Calculated properties

compound	symmetry	functional	result
Cu1 Eu1 F6	R-3	r2SCAN	magnetization M 0.00 μB/atom
Fe2BeSi	I4/mmm	HSE06	computed band gap 0.00 eV